{"compound": "MgTi2Cu3", "space_group": "P4/mmm", "method": "DFT-HSE06", "net magnetic moment [μB/atom]": 0.36}
{"compound": "Ti4Pt4GeSi3", "space_group": "I-42m", "method": "PET-OMAD-S (machine-learned potential)", "formation energy [eV/atom]": -0.96}
{"compound": "zinc-blende BeS", "space_group": "F-43m", "system": "+0.75% biaxial strain in the (110) plane", "method": "DFT-r2SCAN", "energy relative to the unstrained cell [meV/atom]": 1.063, "mean in-plane stress, positive in tension [GPa]": 1.661}
{"compound": "RuPt", "space_group": "P4/mmm", "method": "DFT-r2SCAN", "density of states within about 0.4 eV of the Fermi level [states/eV per atom]": 1.291, "highest zone-centre vibration of the computed cell [cm⁻¹]": 215.9}
{"compound": "Zn4STe3", "space_group": "P3m1", "method": "r2SCAN+D3(BJ)", "formation energy [eV/atom]": -0.59}
{"compound": "Mg3HfZr2Ir3In3", "space_group": "Imm2", "method": "DFT-HSE06", "formation energy [eV/atom]": -0.61}
{"compound": "BaSi2", "space_group": "P6/mmm", "system": "-1% biaxial strain in the (11-20) plane", "method": "DFT (LDA)", "density of states within about 0.2 eV of the Fermi level [states/eV per atom]": 0.604, "mean Fermi velocity [10⁵ m/s]": 5.487}
{"compound": "Ti5WC3", "space_group": "P3m1", "method": "DFT-PBEsol", "formation energy [eV/atom]": -0.61}